According to PET-OMat-S (machine-learned potential), a Co dopant on a Pd site (next to 8 Mg, 1 Ni and 5 Pd) in tetragonal Mg5Pd4Ni (space group P4/mmm, no. 123) (site fraction 1/16) (remark: doubtful: it relaxed to a cell whose proportions differ from the given one's by over 8%) has a substitution energy E_sub of 1.96 eV.
At the HSE06 level, a Hf dopant on an Y site in orthorhombic Y2AgNi3Ge4 (space group C222, no. 21) (site fraction 1/6) shows a substitution energy E_sub of 1.46 eV.
At the r2SCAN+rVV10 level, a C dopant on a N site in rhombohedral Ba4N2F (space group R-3m, no. 166) (site fraction 1/8) (remark: doubtful: it includes the strain energy of another functional's geometry) shows a substitution energy E_sub of 3.20 eV.
According to SevenNet-l3i5 (machine-learned potential), Zr substituting for Nb in Hf2NbSb (space group P4/mmm) (1 in 8) has a substitution energy E_sub of -0.40 eV.
At the PBEsol level, an In dopant on a Zn site in tetragonal Ni4Cu3Zn (space group I4/mmm, no. 139) (site fraction 1/4) shows a substitution energy E_sub of 0.11 eV.
According to optB86b-vdW, a Br dopant on a S site in tetragonal zirconium monosulfide (space group P4/nmm, no. 129) (site fraction 1/16) (remark: doubtful: it includes the strain energy of another functional's geometry) has a substitution energy E_sub of 2.09 eV.
According to HSE06, a Bi dopant on a Sn site in rhombohedral SnSb2Te4 (space group R-3m, no. 166) (site fraction 1/4) (remark: doubtful: it includes the strain energy of another functional's geometry) has a substitution energy E_sub of 0.76 eV.
At the HSE06 level, a Se dopant on an As site (next to 2 Al and 2 Ga) in tetragonal ordered Ga0.75Al0.25As (space group P-4m2, no. 115) (site fraction 1/16) (remark: doubtful: it includes the strain energy of another functional's geometry) shows a substitution energy E_sub of 0.78 eV.